We ran r²SCANh on Ca2SiB2O7 (P-421m) (remark: without LO-TO splitting) and found that its maximum zone-center phonon frequency (no LO-TO splitting) is 1227 cm⁻¹.

We ran r²SCAN on ZnPdLi₅ (R3m) and found that its formation energy per atom is -0.21 eV per atom.

We ran r²SCANh on CuErSe₂ (P3m1) and found that its static k value is 14.1.

We ran r²SCAN on Ni₃Tb₂B₆ (Cmmm) and found that its D_calc is 8.01 g/cm^3, its signed distance to the hull of all other phases (positive above) is 14 meV per atom and its DOS at EF is 0.31 per eV per atom.

When the (112) surface of BeZnSn2As4 (I-42m) is calculated with r²SCAN+rVV10 (remark: may be polar), the surface energy per unit area is 0.99 J m⁻².

When gamma-MoC (P-6m2) is calculated with r²SCAN, the atomic volume is 10.4 Å³/atom.

When epsilon-Al₈Fe₅ is calculated with r²SCAN, the shear modulus is 55 GPa and the Young's modulus E is 145 GPa.

We ran r²SCAN+rVV10 on Cs₂SiSe₃ (C2/m) and found that its atomic volume is 36.2 Å³/atom.

We ran r²SCAN on Y2Pd2Al (C2/c) and found that its ρ(300 K) is 52.1 μΩ·cm.

We ran r²SCAN+DMFT at 600 K with no U on the anions on Ti₂NaO₄ (Pnma) and found that its DMFT optical spectral weight below 0.5 eV relative to band theory is 68 %, its visible light transmittance of a 10 nm metal film (DMFT) is 93 %, its DMFT solar absorptance of a flat surface is 80.4 %, its DMFT-calculated linear absorption coefficient for 5000 nm light is 16.1 per μm, its DMFT-calculated reflectivity R at λ = 5000 nm is 62 % and its paramagnetic gap from the DMFT optics calculation is 0.0 eV.

We ran r²SCAN on Al₃SmSrO₇ (Cmm2) (remark: 4f moments left out) and found that its net spin moment is 0.00 μB/atom.

When the Pd₄La₃Ge₄ (105) surface (Immm) is calculated with r²SCAN, the surface energy per unit area is 1.11 J m⁻².